Simulation summary

Compound, Space group, System, Functional, Remark, Defect formation energy [eV]
Y3ScIn4, P4/mmm, "neutral In vacancy (8-fold site), 32-atom cell, chemical potentials of the pure elements", DFT-PBEsol, -, 1.51
Hf2TiSe3Te3, P3m1, "neutral Te vacancy (site 3 of 3), 36-atom cell, chemical potentials of the pure elements", HSE06+D3(BJ), doubtful: it includes the strain energy of another functional's geometry, 3.16
Ta3W, R-3m, "neutral Ta-on-W antisite, 32-atom cell, W-rich growth conditions", SCAN+rVV10, doubtful: it includes the strain energy of another functional's geometry, 0.02
Zr2PtGa3, P63/mmc, "neutral Ga vacancy, 36-atom cell, chemical potentials of the pure elements", DFT-r2SCAN, -, 2.12
Hf2Se3, R-3, "neutral Hf vacancy (site 1 of 3), 30-atom cell, Se-rich", DFT-PBEsol, -, -2.36
Mg2ScAu4Al, R-3m, "neutral Al vacancy, 32-atom cell, chemical potentials of the pure elements", DFT-PBEsol, -, 1.53
Ti3VWC5, R3m, "neutral Ti vacancy (site 3 of 3), 40-atom cell, chemical potentials of the pure elements", SevenNet-0 (machine-learned potential), -, 6.40
CsHgAlF6, P312, "neutral F vacancy, 27-atom cell, chemical potentials of the pure elements", r2SCAN+D3(BJ)-ATM, -, 3.84
Ti2TaRu6Al3, P-3m1, "neutral Ru vacancy (next to 4 Al and 4 Ti), 36-atom cell, chemical potentials of the pure elements", PET-OMat-S (machine-learned potential), -, 2.36
SrScPO, Pmc21, "neutral O interstitial, 32-atom cell, chemical potentials of the pure elements", r2SCAN+rVV10, -, -2.73
SrCa2YSe4, P2/m, "neutral Ca-on-Se antisite (next to 3 Ca, 2 Sr and 1 Y), 32-atom cell, chemical potentials of the pure elements", DFT-PBEsol, -, 7.12
CaMg2Co9, R-3m, "neutral Mg vacancy, 36-atom cell, chemical potentials of the pure elements", PET-OMat-S (machine-learned potential), -, 2.53
La4Sn3, I-43d, "neutral La vacancy, 28-atom cell, Sn-rich growth conditions", r2SCAN+SOC, doubtful: it includes the strain energy of another functional's geometry, 1.72
CaPbTi2O6, Amm2, "neutral Ti vacancy, 30-atom cell, from the pure elements", SCAN+rVV10, doubtful: it includes the strain energy of another functional's geometry, 14.46
Hf3AlCN, P-3m1, "neutral Hf interstitial, 48-atom cell, chemical potentials of the pure elements", DFT-r2SCAN, -, 1.97
Hf2ZrC3, P-3m1, "neutral C vacancy (site 3 of 4), 36-atom cell, from the pure elements", DFT-r2SCAN, -, 1.29
Pd6Ag2Ge, P-62m, "neutral Ag-on-Pd antisite (13-fold site), 27-atom cell, chemical potentials of the pure elements", DFT-r2SCAN, -, 0.02
SnSb11, P3m1, "neutral Sn vacancy, 48-atom cell, Sb-rich growth conditions", DFT-PBEsol, -, 1.43
SrInGeH, P3m1, "neutral In vacancy, 36-atom cell, chemical potentials of the pure elements", DFT-HSE06, doubtful: it includes the strain energy of another functional's geometry, 2.85
MgCdZn4S6, P3m1, "neutral Mg-on-Zn antisite (site 3 of 4), 36-atom cell, chemical potentials of the pure elements", MACE-MPA-0 (machine-learned potential), -, -1.21
CuSO3, C2/m, "neutral O vacancy (3-fold site), 30-atom cell, chemical potentials of the pure elements", r2SCAN+D3(BJ), doubtful: it includes the strain energy of another functional's geometry, 2.78
BaLaCuS2Se, Cmcm, "neutral Se-on-S antisite, 36-atom cell, from the pure elements", vdW-DF3-opt1, doubtful: it includes the strain energy of another functional's geometry, 0.41
MgPt6Bi, P4/mmm, "neutral Mg vacancy, 32-atom cell, chemical potentials of the pure elements", r2SCAN+D3(BJ), -, 3.54
PdAu3Cu2In3, P-62m, "neutral B in an interstitial position, 27-atom cell, chemical potentials of the pure elements", DFT-PBEsol, doubtful, 1.56